* V3NiN (Pm-3m), on the lattice of V3PtN: WC net magnetization 0.00 μ_B/atom
* CrMnCu₆ (P4/mmm): DFT (LDA) (remark: not the ground state) net magnetization 0.99 μ_B/atom